At the r2SCAN+U level, CoSb2O6 (P321) shows a sizes of spin moments (with spin-orbit coupling, Co) of 2.59 μB and a net spin moment (with spin-orbit coupling) of 1.00 μB per formula unit.
At the r2SCAN+rVV10 level, orthorhombic ordered PbSe0.25S0.75 (Cmmm, orthorhombic) shows an electron mass (along b) of 0.18 m_e, an electron mass (along a) of 0.19 m_e and an electron mass (along c) of 0.20 m_e.
According to r²SCAN, hexagonal FeZr5Sb3 (P63/mcm, hexagonal) has a mean Bader charge (Zr) of 1.13 e, a mean Bader charge (Fe) of -1.02 e and a mean Bader charge (Sb) of -1.55 e.
At the r²SCAN level, Zr12In3Sb (Pmmm) shows a plasma frequency of 2.75 eV, a rms Fermi velocity of 2.62 ×10⁵ m/s, a resistivity times mean free path of 18.4 ×10⁻¹⁶ Ω m², a lowest plasma frequency of 2.41 eV, a highest plasma frequency of 2.94 eV and a resistivity times mean free path along best axis of 16.1 ×10⁻¹⁶ Ω m².
At the r2SCAN+rVV10 level, tetragonal Bi2Eu4O (I4/mmm, tetragonal) shows a shear modulus of 29.5 GPa, a Young's modulus of 73.5 GPa, a Poisson ratio of 0.24, a density of 8.54 g/cm³, a hydrostatic bulk modulus of 47.7 GPa and a universal anisotropy index of 0.32.
According to r²SCAN, monoclinic Ta4Ti2C3Sb3 (C2/c, monoclinic) has a formation energy of -0.54 eV per atom.
At the r²SCAN level, Sr2CuAgN (P4/mmm) shows a quadrupole coupling size (Cu) of 44.8 MHz, a highest NQR line (Cu) of 22.4 MHz, a field gradient Vzz (Ag) of -5.02 ×10²¹ V/m², a field gradient's asymmetry (Ag) of 0.00, a field gradient Vzz (N) of 3.68 ×10²¹ V/m² and a field gradient's asymmetry (N) of 0.00.
According to r²SCAN, tetragonal ZnAuZr2 (I4/mmm, tetragonal) has a bulk modulus of 116 GPa.
According to r²SCAN, tetragonal ZnAu5Ag (P4/mmm, tetragonal) has a shear modulus of 17.0 GPa, a Young's modulus of 48.8 GPa, a Poisson ratio of 0.43, a density of 15.4 g/cm³, a hydrostatic bulk modulus of 123 GPa and a universal anisotropy index of 1.7.
At the r2SCAN + SOC level, Mg3Ge2O5(OH)4 (P31m) shows a valence spin splitting of 0.00 meV and a conduction spin splitting of 0.00 meV.
At the r2SCAN + SOC level, orthorhombic Cd2MgSe3 (Imm2, orthorhombic) shows a r2SCAN gap with the coupling of 1.64 eV.
According to r²SCAN, orthorhombic ZnRh2Zr2 (Immm, orthorhombic) has a reflectance (450 nm) of 47 %, a reflectance (550 nm) of 46 %, a reflectance (633 nm) of 51 % and a reflectance (650 nm) of 51 %.
At the r²SCAN level, La5Sn2Ge (Pbam) shows an elastic constant (C44) of 34.0 GPa, an elastic constant (C55) of 33.5 GPa and an elastic constant (C66) of 23.5 GPa.
At the r2SCAN+rVV10 level, monoclinic ordered Ba0.5Sr0.5As3 (Cm, monoclinic) shows a sunlight absorbed by an opaque piece of 63 %, a daylight through a 10 nm film of 35 %, a width of hyperbolic range of 0.00 eV and a mean interband ε2 from 800 to 2500 nm of 3.9.
According to r2SCAN+rVV10, trigonal InCdYCl6 (P-31c, trigonal) has a gap slope with pressure of -310 meV/GPa, a calculated gap slope with log volume of 5.24 eV, a calculated least direct gap slope with log volume of 5.24 eV and a hydrostatic bulk modulus of 16.9 GPa.
According to r²SCAN, Zr3Ga (Pm-3n) has a unscreened plasma energy of free electrons of 3.72 eV, a lowest plasmon of 16.17 eV, a plasmonic quality −ε1/ε2 at 633 nm of 0.26, a sunlight absorbed by an opaque piece of 34 %, a daylight through a 10 nm film of 21 % and a mean interband ε2 from 800 to 2500 nm of 60.